Computed values

| Crystal | Space group | Functional | Calculated smallest direct gap [eV] |
|---|---|---|---|
| Ag1 Au1 Li2 S4 Sn1 | I222, No. 23 | B1WC | 1.972 |